Within PBEsol, VZr$_{27}$Te$_{26}$ (P$\bar{6}$m2) is found to have a shear modulus of 58 GPa and a modulus of elasticity in tension of 146 GPa.
SnIrZr (P$\bar{6}$2m) was studied in r2SCAN, where its shear modulus equals 69 GPa and its modulus of elasticity in tension equals 183 GPa.